## Ce2ZrN3 (P-3m1)
r2SCAN results
remark: the magnetic order is undecided
magnetic moment: 0.00 μB/atom